Computed values

- gaseous tris(acetylacetonato)rhodium (Rh(acac)3), Rh atom (bonded to 6 O), isolated gas-phase molecule: r2SCAN on r2SCAN+rVV10 geometries Bader charge of Rh (ground state) 1.43 e, Bader charge of Rh (with the core hole, counting its charge) 1.26 e
- an adlayer of Me-amd on Ni(111), 0.85 nm² cell, Me-amd: N,N'-dimethylacetamidinate: rev-vdW-DF2 (remark: not checked against measurements) mean formation energy per adsorbate (1.2 per nm², against CH4(g), NH3(g) and H2(g)) 3.18 eV, mean formation energy per adsorbate (2.4 per nm², against CH4(g), NH3(g) and H2(g)) 3.27 eV, mean formation energy per adsorbate (3.5 per nm², against CH4(g), NH3(g) and H2(g)) 3.57 eV
- IM2 along the aqueous-phase pathway for Si–N bond breaking by the HF2⁻ anion in the Si(NH2)3-NHSi(NH2)3 cluster model of silicon nitride, 3 further explicit waters, etchant at 1 mol/L, associative path; at this point: adduct: ωB97M-V/SMD//B3LYP-D4 Si-N Wiberg bond order (bond to the leaving group) 0.54, intrinsic atomic orbital charge on the central Si 1.77 e, intrinsic atomic orbital charge on the leaving N -1.00 e, Si-F Wiberg bond order (new bond) 0.49
- the reaction Cu(CH3)* + H* → Cu* + CH4* on Al-terminated θ-CuAl2(001): rev-vdW-DF2 (remark: this method missed its lab check; the saddle is only one stage's, and another may be higher; a lower minimum lies just before the saddle; DFT didn't follow the whole path) activation barrier from the separately adsorbed reactants 0.72 eV
- CH2CHCCH on Mo(321): rev-vdW-DF2 (remark: this method missed its lab check) adsorption energy (negative if bound) -5.03 eV, formation energy (against CH4(g) and H2(g)) 1.87 eV
- adlayer of cod on Al/Ir-terminated IrAl(110), 1.79 nm² cell, cod: 1,5-cyclooctadiene: rev-vdW-DF2 (remark: not checked against measurements) mean adsorption energy per adsorbate (negative if bound) (0.6 per nm²) -1.87 eV, mean adsorption energy per adsorbate (negative if bound) (1.1 per nm²) -1.74 eV, mean adsorption energy per adsorbate (negative if bound) (1.7 per nm²) -1.54 eV, mean adsorption energy per adsorbate (negative if bound) (2.2 per nm²) -1.45 eV, mean adsorption energy per adsorbate (negative if bound) (2.8 per nm²) -1.37 eV, mean adsorption energy per adsorbate (negative if bound) (3.4 per nm²) -1.10 eV
- ring-opening step cyclo[C(O)CCHCHCCHCHCH2]* -> CCHCHCCHCHCH2CO* on the Rh(211) surface: r2SCAN+rVV10//rev-vdW-DF2 (remark: the same calculation in rev-vdW-DF2 missed its lab check; the slab's lower magnetic state isn't used) activation barrier from the adsorbed reactant 0.31 eV
- the gas-phase dissociative electron attachment e⁻ + LaH(NHMe)2 → La(NHMe)2⁻ + H: PBE0-D3(BJ)//ωB97X-D3(BJ) (remark: not checked against measurements) thermochemical threshold energy at 0 K 2.20 eV
- isolated B⁰–Y⁰ atom pair, state: lowest found, energy reference: free atoms: scalar-relativistic ωB97M-V (remark: not checked against measurements) interaction energy (0.9 Å apart) 62.04 eV, interaction energy (1 Å apart) 37.63 eV, interaction energy (1.1 Å apart) 22.79 eV, interaction energy (1.2 Å apart) 13.89 eV, interaction energy (1.3 Å apart) 8.528 eV, interaction energy (1.4 Å apart) 5.148 eV
- gas-phase reaction CH3CCN(CH3)CH3 → CH3CCNCH3 + CH3: rev-vdW-DF2//PBE0-D3(BJ) reaction enthalpy at 298 K 254.7 kJ/mol
- monoclinic ZrO2, Re replacing Zr, total spin moment of 2 μB in the -1 charge state and 1 μB in the -2 charge state, with a metastable structure in the -2 charge state: HSE06 + one-dimensional multiphonon theory (remark: one charge is never the lowest (negative U); the carrier changes its orbital on the way; from an extrapolated curve; such values missed their lab check badly, and real capture can be far faster) direct multiphonon capture cross-section at 300 K (electron capture at charge -1) 4.1e-19 cm², direct multiphonon capture cross-section at 150 K (electron capture at charge -1) 4e-22 cm², direct multiphonon capture cross-section at 450 K (electron capture at charge -1) 6.8e-18 cm², direct multiphonon capture coefficient at 300 K (electron capture at charge -1) 2.8e-12 cm³/s, activation energy of the capture cross-section near 300 K (electron capture at charge -1) 0.21 eV
- zinc-blende InP [F-43m], vacancy of In, charge -1, spin 1, about C2v symmetry, nucleus: In with 4 P at 2.55 to 2.57 Å, 2.56 Å from the atom with the most spin, mean of 6 alike: DD-PBE0 on HSE06 geometries (remark: a lower, rearranged state exists; the ground state is unsure; the isotropic part lacks core polarization) isotropic ¹¹⁵In hyperfine coupling a -44.1 MHz, axial ¹¹⁵In hyperfine coupling b (A∥ = a + 2b) 1.49 MHz